First-principles data

We ran r²SCAN+rVV10 on C11H19Cl4N3O2Sn [P-1, No. 2] and found that its volume per atom is 10.8 A^3/atom.
We ran r²SCAN+rVV10 on C8H12ClNO6 [P-1] and found that its me* is 21.00 m0.
We ran r²SCAN on La2Ni2Sn [C2/c] and found that its unscreened free-electron (Drude) plasma energy is 1.82 eV, its smallest eigenvalue of the unscreened plasma frequency tensor is 1.47 eV, its lowest plasmon energy is 12.65 eV, its absorptance averaged over the solar spectrum in the opaque limit is 43 %, its T_vis of a 10 nm film is 21 % and its energy width ΔE of the hyperbolic window is 0.00 eV.
When Y6CO3N2 [C2/m] is calculated with r²SCAN, the g(EF) is 0.19 per eV per atom.
We ran r²SCAN+U+rVV10 shifted to the HSE06 gap on CrSbI6 [C2, No. 5] and found that its zero-frequency electronic refractive index is 2.61, its ε∞ is 6.80, its refractive index at 589 nm is 3.06, its long-wavelength birefringence is 0.110, its Δn(589 nm) is 0.174 and its lowest photon energy with direct absorption coefficient α_dir ≥ 1 μm⁻¹ is 1.65 eV.
When Hf2NbZn6 [P6/mmm] is calculated with r²SCAN, the interband imaginary permittivity ε″ at 0.5 eV is 37, the interband imaginary permittivity ε″ at 0.75 eV is 32, the interband imaginary permittivity ε″ at 1 eV is 26, the interband imaginary permittivity ε″ at 1.25 eV is 22, the interband imaginary permittivity ε″ at 1.5 eV is 22 and the interband imaginary permittivity ε″ at 2 eV is 17.
When CrFe3 [Cmmm, No. 65] is calculated with r²SCAN, the unscreened free-electron (Drude) plasma energy is 5.19 eV, the smallest eigenvalue of the unscreened plasma frequency tensor is 4.33 eV, the lowest plasmon energy is 7.36 eV, the LSPR quality factor −ε′/ε″ (λ = 633 nm) is 0.04, the absorptance averaged over the solar spectrum in the opaque limit is 37 % and the T_vis of a 10 nm film is 18 %.
When InNbO4 [Cmcm, No. 63] is calculated with r²SCAN, the elastic modulus c11 is 186 GPa, the elastic modulus c12 is 69.9 GPa, the elastic modulus c13 is 57.9 GPa, the elastic modulus c22 is 84.5 GPa, the elastic modulus c23 is 40.3 GPa and the elastic modulus c33 is 126 GPa.
When Rb2GdYO4 [P-3m1, No. 164] is calculated with r²SCAN, the E above hull is 1 meV atom⁻¹, the cohesive energy of the solid is 5.53 eV atom⁻¹ and the calculated density is 5.75 g/cm^3.
When Pt2Sn3 [P63/mmc, No. 194] is calculated with r²SCAN, the ρλ along the worst axis is 28.3 ×10⁻¹⁶ Ω m².
We ran r²SCAN on Ta8NbMo2 [C2/m, No. 12] and found that its average net Bader charge per Ta atom is 0.15 e, its average net Bader charge per Nb atom is 0.14 e and its average net Bader charge per Mo atom is -0.66 e.
When EuRuO4 [Pbcn, No. 60] is calculated with r²SCAN, the theoretical Eg is 0.32 eV.
When Tb4FeGa12 [Im-3m, No. 229] is calculated with r²SCAN, the interband imaginary permittivity ε″ at 3 eV is 17 and the interband imaginary permittivity ε″ at 5 eV is 7.5.
We ran r²SCAN on the 155Gd Mössbauer spectrum of Gd2Pd2Cd [P4/mbm] and found that its Gd isomer shift relative to the SmPd3 source is 0.22 mm/s, its e²qQ for Gd is 2.67 mm/s, its Vzz at the Gd nucleus is 6.08 ×10²¹ V/m² and its EFG asymmetry parameter η at the Gd site is 0.03.
We ran r²SCAN+rVV10 on Na2InUTe4 [P2/m] and found that its magnetization M is 0.00 μ_B/atom.
We ran r²SCAN+U on Y2MgNiO6 [P21/c, No. 14] and found that its yttrium 4d occupation number per atom is 1.2, its centroid of the occupied Y 4d PDOS (E_VBM = 0) is -2.46 eV, its nickel 3d occupation number per atom is 7.9, its centroid of the occupied Ni 3d PDOS (E_VBM = 0) is -3.56 eV, its oxygen 2p occupation number per atom is 5.0 and its centroid of the occupied O 2p PDOS (E_VBM = 0) is -1.97 eV.
When Na2AgYBr6 [R3] is calculated with r²SCAN+rVV10, the me* is 0.97 m0.
We ran r²SCAN on TaW7 [R-3m, No. 166] and found that its volume per atom is 16.1 A^3/atom.
We ran r²SCAN on Bi6TaO12 [R-3, No. 148] and found that its interband imaginary permittivity ε″ at 3 eV is 0.20 and its interband imaginary permittivity ε″ at 5 eV is 8.6.
We ran HSE on In2VBr4 [Pbam, No. 55] and found that its theoretical Eg^dir is 1.42 eV.
When antiperovskite Lu3InN [Pm-3m] is calculated with r²SCAN, the average atomic basin volume of lutetium from Bader analysis is 16.3 Å³, the average atomic basin volume of indium from Bader analysis is 37.8 Å³ and the average atomic basin volume of nitrogen from Bader analysis is 14.3 Å³.
When K3Sc3TcO8 [R-3m, No. 166] is calculated with r²SCAN, the hole effective mass in the ab plane is 2.7 m0 and the hole effective mass along the c axis is 9.0 m0.
We ran r²SCAN+rVV10 on Sr3ScZr2As6 [C2/m, No. 12] and found that its optical reflectivity R at 450 nm is 27 %, its optical reflectivity R at 550 nm is 40 %, its optical reflectivity R at 633 nm is 41 % and its optical reflectivity R at 650 nm is 40 %.
We ran r²SCAN+rVV10 on La4Bi3Se [P2/c, No. 13] and found that its lanthanum 5d occupation number per atom is 2.0, its lanthanum 4f occupation number per atom is 0.2, its mean energy of the filled lanthanum 4f states measured from the Fermi level is -1.84 eV, its bismuth 6s occupation number per atom is 1.6, its mean energy of the filled bismuth 6s states measured from the Fermi level is -10.76 eV and its bismuth 6p occupation number per atom is 3.7.
We ran r²SCAN on Mg2Hf2Zr [I4/mmm] and found that its Vzz at the Mg nucleus is -0.05 ×10²¹ V/m², its EFG asymmetry parameter η at the Mg site is 0.00, its Mg quadrupolar coupling constant CQ (absolute value) is 0.242 MHz, its highest nuclear quadrupole resonance frequency of magnesium is 0.073 MHz, its Vzz at the Hf nucleus is 8.58 ×10²¹ V/m² and its EFG asymmetry parameter η at the Hf site is 0.00.
We ran r²SCAN on FeNi8Si2 [Immm, No. 71] and found that its Fe 3d partial density of states at the Fermi level per eV per Fe atom is 0.29, its Ni 3d partial density of states at the Fermi level per eV per Ni atom is 0.57 and its Si 3p partial density of states at the Fermi level per eV per Si atom is 0.19.
We ran r²SCAN+rVV10 on C14H20N2NaO2P [Cc, No. 9] and found that its elastic modulus c11 is 19.0 GPa, its elastic modulus c12 is 7.7 GPa, its elastic modulus c13 is 7.9 GPa, its elastic modulus c22 is 14.7 GPa, its elastic modulus c23 is 8.1 GPa and its elastic modulus c33 is 14.3 GPa.
When MgCu4 [I4/m, No. 87] is calculated with r²SCAN, the K0 is 119 GPa.
When Rh6Be5As [Cmmm] is calculated with r²SCAN, the absorption cross section per unit volume of a small sphere in water from 400 to 700 nm is 15 μm²/μm³ and the absorption cross section per unit volume of a small sphere in water from 700 to 1350 nm is 8.1 μm²/μm³.
When Y2PtGa [P21/m, No. 11] is calculated with r²SCAN (remark: metallic, and in good metals electrons carry most of the heat), the B/G ratio is 3.20, the compressional wave velocity is 3.88 km s⁻¹, the shear wave velocity is 1.82 km s⁻¹, the average sound velocity is 2.05 km s⁻¹, the Debye temp. is 215 K and the glass limit of κ_lat is 0.52 W m⁻¹ K⁻¹.
When La8CoNi2Rh [P2/m, No. 10] is calculated with r²SCAN, the formation energy from the elements is -0.21 eV atom⁻¹.
We ran r²SCAN on Ta2V4C3As3 [C2/c, No. 15] and found that its g(EF) is 0.46 per eV per atom.